Simulation summary

compound & symmetry & system & method & remark & result \\
\hline
Ca4AsTe2Cl & I4/mmm & - & r²SCAN & doubtful & effective mass of electrons 0.38 mₑ \\
As2 Mg1 Sn1 & Pna21 & constrained to the MgGeAs2 lattice & DFT-LDA & - & theoretical minimum direct energy gap 1.055 eV \\
C2Ge7Si3 & P3m1 & - & GGA-PBEsol & - & average DOS within approximately ±0.4 eV of the Fermi level 0.157 states/eV per atom; Hill shear modulus 48.77 GPa; Hill-averaged Young's modulus 123.7 GPa; elastic stiffness c11 139.8 GPa; elastic stiffness c12 65.30 GPa; elastic stiffness c13 42.59 GPa \\
La4Zr4Bi3Pb & I4mm & - & GGA-PBEsol & - & ΔH_f -0.6 eV/atom \\
Co2 Ru1 V1 & P4/mmm & - & PET-OMat-S (machine-learned potential) & - & minimum optical phonon frequency ω_min at the Γ point (imaginary modes negative) 166.2 cm⁻¹ \\
C1 Hf2 N1 Ta1 & R3m & constrained to the Hf2ZrCN lattice & GGA-PBEsol & - & theoretical energy band gap 0.0 eV \\
O9 Sr4 Ta2 & P63/m & constrained to the Ca4Ta2O9 lattice & SG4 & - & theoretical minimum direct energy gap 4.600 eV \\
Sr2LuPO6 & Fm-3m & - & GGA-PBEsol & - & minimum optical phonon frequency ω_min at the Γ point (imaginary modes negative) 51.64 cm⁻¹; ε_∞ (isotropic average) 4.157; n_avg (long-wavelength limit, mean over directions) 2.039; extraordinary minus ordinary refractive index 0.000 \\